Formula  Space group  Case  Theory  Volume per atom [A^3/atom]
VMnNiSi  I4̄m2, no. 119  at 16 GPa  MACE-MPA-0 (machine-learned potential)  10.6
CrMnTe₂  R3m, no. 160  -  BLYP  33.6